crystal, case, functional, remark, result
gas-phase reaction GeCl3⁻ → GeCl2⁻ + Cl, -, ωB97M-V//ωB97X-D3(BJ), not checked against measurements, fragmentation energy at 0 K 4.34 eV
Si-site B at the symmetric tilt grain boundary with (112) boundary plane and [1-10] tilt axis in C11b MoSi2, "solute in place of a boundary-plane Si atom, 1 per 0.82 nm²", r²SCAN, not checked against measurements; the solute relaxes over 1 Å off that site, "solute binding energy relative to a substitutional site in bulk MoSi2, negative if bound -1.34 eV"